First-principles data

Calculations on monoclinic Li6Nd(BO3)3 (P2_1/c) with r2SCAN meta-GGA yield a mean Bader effective charge QB of Li of 0.90 e, a mean Bader effective charge QB of Nd of 2.26 e, a mean Bader effective charge QB of B of 2.40 e and a mean Bader effective charge QB of O of -1.65 e.
With r2SCAN+rVV10, we obtain for monoclinic KNaPaTe3 (P2_1/m) an energy above the hull (EAH) of 45 meV/atom, an atomization energy per atom of 3.92 eV/atom, a ρ of 5.34 g cm⁻³ and a formation energy per atom including spin-orbit coupling of -1.173 eV/atom.
With r2SCAN meta-GGA, we obtain for orthorhombic Mg8Rh2Ag (Cmmm) an enthalpy of formation of -0.23 eV/atom.
With r2SCAN+U+rVV10, we obtain for Rb2MnBr6 (Fm-3m) an energy separation to the next valence band of the same spin of 0.00 eV.
With r2SCAN meta-GGA, we obtain for monoclinic La3CoRu (P2_1/m) (remark: metallic, and in good metals electrons carry most of the heat) a B/G of 3.80, a longitudinal wave speed cL of 3.00 km s⁻¹, a shear wave velocity of 1.32 km s⁻¹, an average acoustic velocity of 1.49 km s⁻¹, a Debye characteristic temperature of 151 K and a lower limit of lattice thermal conductivity of 0.36 W/m·K.
Calculations on monoclinic KLiWF6 (C2/c) with r2SCAN+U yield a valence band effective density of states Nv at 300 K of 9.8e+20 cm^-3 and an energy separation to the next valence band of the same spin of 0.00 eV.
With r2SCAN meta-GGA, we obtain for trigonal Rb2SeF6 (P-3m1) a compression modulus of 28 GPa.
Calculations on monoclinic CsTlNpSe3 (P2_1/m) with r2SCAN+rVV10 yield an enthalpy of formation of -1.35 eV/atom.
With r2SCAN meta-GGA, we obtain for tetragonal LaPd2Sb2 (P4/nmm) an average volume of lanthanum atoms by Bader partitioning of 23.6 Å3, an average volume of palladium atoms by Bader partitioning of 21.1 Å3 and an average volume of antimony atoms by Bader partitioning of 24.5 Å3.
With r2SCAN meta-GGA, we obtain for tetragonal YVMnGe2 (I-4m2) a minimum Ge–Ge interatomic distance of 2.49 angstrom, a Mn–Ge nearest-neighbor distance of 2.53 angstrom, a V–Ge nearest-neighbor distance of 2.53 angstrom and an Y–Ge nearest-neighbor distance of 3.11 angstrom.
Calculations on hexagonal TiCrAlC (P6_3mc) with r2SCAN meta-GGA yield a DOS at the Fermi level of 0.42 per eV per atom.
With r2SCAN meta-GGA, we obtain for rhombohedral Ce3Pt4 (R-3) a mean atomic volume of 22.2 Å3/atom.